Calculated properties

Crystal, Space group, Case, Functional, Remark, Result
LaYCu2Si2, P-3m1, -, DFT (PBEsol), -, intrinsic resistivity at 300 K 36.2 μΩ cm
HfTa3Nb4, P4/mmm, -, DFT (PBEsol), -, DOS within ~0.2 eV of EF 1.556 states/eV per atom; G_Hill 43.29 GPa; VRH Young's modulus 120.1 GPa; single-crystal elastic constant C11 234.1 GPa; single-crystal elastic constant C12 153.2 GPa; single-crystal elastic constant C13 145.8 GPa
In2STe2, Imm2, -, PET-OMAD-S (machine-learned potential), -, volume 31.7 Å3/atom
Ba3InO5, I4/mcm, -, r2SCAN meta-GGA, -, DOS within ~0.4 eV of EF 1.082 states/eV per atom; highest phonon frequency at q = 0 for the cell used in the calculation 600.4 1/cm
HfRhNiCu, Pmmm, ε_biax = +0.8% in the (001) plane, r2SCAN meta-GGA, -, volume 13.9 Å3/atom
CaCu3B, P-6m2, -, HSE06 hybrid DFT, doubtful: it includes the strain energy of another functional's geometry, E_form 0.25 eV atom⁻¹
CdZn5STe2Se3, Cm, -, LAK, doubtful: it includes the strain energy of another functional's geometry, alloy formation enthalpy from the Cm parent compounds CdZn5SSe5 and CdZn5STe5 15.35 meV atom⁻¹
PtTiGa, P6_3/mmc, -, MACE-MPA-0 (machine-learned potential), -, E_form -0.51 eV atom⁻¹
TiTeSe2S2, P-1, +3.6% biaxial (100) strain at constant perpendicular cell length, rVV10, -, lowest zone-center optical phonon frequency (negative if imaginary) -121.0 1/cm
Ta3NbCo2, Fmm2, -, PET-OMat-S (machine-learned potential), -, E_form -0.22 eV atom⁻¹
GaNbO4, F-43m, "uniaxial ε_[110] = +1.5%, ε⊥ = 0", N12, -, "E_strained − E_unstrained 1.623 meV atom⁻¹; σ (uniaxial, tension positive) 1.777 GPa"
BaZn2AlGe, Imm2, -, MS2, -, E_form -0.35 eV atom⁻¹
GdIr, P63/mmc, -, r2SCAN meta-GGA, -, volume 23.2 Å3/atom
SrHOI, P6_3mc, ε_biax = -1% in the (0001) plane, DFT (PBEsol), -, lowest zone-center optical phonon frequency (negative if imaginary) 27.21 1/cm; mean high-frequency relative permittivity 3.657; polarization-averaged long-wavelength refractive index 1.912; birefringence (ne − no) -0.020
MgCd2BeSe4, Pm, -, PET-MAD-S 1.6 (machine-learned potential), -, volume 25.0 Å3/atom
ZnAg3Zr4Bi4, I4mm, keeping the Mg3ZnZr4Bi4 lattice, PET-OMat-S (machine-learned potential), without LO-TO splitting, highest optical phonon frequency at Γ 198 1/cm